When a near-interface oxygen vacancy in the a-Al2O3/SnO(001) stack (d = 6.1 Å from interface 2 into a-Al2O3, local coordination 3 × Al) is calculated with HSE06+D3(BJ) (remark: one site in one model; one charge is only metastable; not converged with the cell's size; a lower structure may be missing; this method missed its lab check), the (+2/0) charge transition level above the VBM of SnO is 0.58 eV, the E_CBM(SnO) − ε(+2/0) is -0.33 eV, the thermodynamic charge-state transition energy (+2/0) measured from the valence band top of amorphous Al2O3 is 3.94 eV and the trap depth below the conduction band of amorphous Al2O3, +2/0 transition is 1.50 eV.